First-principles data

amorphous indium gallium zinc oxide (In:Ga:Zn = 1:2:1 in atomic ratio) with interstitial hydrogen, sample #2, 171 atoms / r²SCAN + transition-state theory (remark: a learned potential made the glass; the activation energy is too high, to judge by measurements) / log10(D [cm²/s]) (q = +1, T = 100 °C) -19.8 / log10(D [cm²/s]) (q = +1, T = 200 °C) -16.0
amorphous indium gallium zinc oxide (In:Ga:Zn = 1:1:2 in atomic ratio) with interstitial hydrogen, sample #8, 162 atoms / DD-PBE0 + transition-state theory with r²SCAN prefactors (remark: a learned potential made the glass; the activation energy is too high, to judge by measurements) / log10(D [cm²/s]) (q = +1, T = 100 °C) -15.7 / log10(D [cm²/s]) (q = +1, T = 200 °C) -12.7 / log10(D [cm²/s]) (q = +1, T = 300 °C) -10.8 / log10(D [cm²/s]) (q = +1, T = 400 °C) -9.5